DFT results

According to r²SCAN+rVV10, tetragonal RbLiZnTe₂ (I4̄m2) has a theoretical min. direct gap (incl. SOC) of 1.84 eV. At the r2SCAN meta-GGA level, LiEuGaF6 (P-31c) shows an E_form of -3.39 eV per atom. According to r²SCAN+rVV10, tetragonal Sr₈P₅Te (I4̄) has an E_form of -1.37 eV per atom. At the r2SCAN meta-GGA level, monoclinic PdRhTiSe₄ (Cm) shows a Ti–Se nearest-neighbor distance of 2.44 Å, a Rh–Se nearest-neighbor distance of 2.51 Å and a Pd–Se nearest-neighbor distance of 2.53 Å. At the HSE06 hybrid DFT level, rhombohedral Lu₆WO₁₂ (R3̄) shows a theoretical energy band gap of 4.34 eV. At the r2SCAN meta-GGA level, orthorhombic Na₂S₂O₆·2H₂O (Pnma) shows an elastic constant C44 of 22.6 GPa, an elastic constant C55 of 16.9 GPa and an elastic constant C66 of 16.0 GPa. At the r2SCAN meta-GGA level, HfNiAu (I4mm) shows a Hf–Ni nearest-neighbor distance of 2.70 Å and a Hf–Au nearest-neighbor distance of 2.75 Å. According to r2SCAN meta-GGA, cubic Ti₃V (Fm3̄m) has an on-site magnetic moment m_V of 2.25 μB.